DFT results

RPBE at r2SCAN's lattice predicts that N_O in monoclinic HZO (space group Pc, monoclinic) (polar ortho. phase, Hf and Zr (001) planes stacked alternately, O site of coordination number 4, net charge -1, C1 defect symmetry) has an average N–Hf bond length over 2 bonds to the defect N of 2.130 Å.